First-principles data

Compound, Case, Functional, Remark, Reaction barrier with respect to the adsorbed initial state [eV], ΔE‡ relative to separated reactants [eV], Reverse barrier from the adsorbed products [eV]
"hydroxylated α-cristobalite SiO2(101) (single silanols, 4.9 OH/nm²)", "reaction O-H* + Ti(C5Me5)(OMe)3 → O-Ti(OMe)3* + C5Me5H (first ligand exchange), simulation cell of area 1.63 nm²", RPBE//r²SCAN+rVV10, r2SCAN+rVV10 missed its lab check on barriers, 1.63, 1.64, 0.75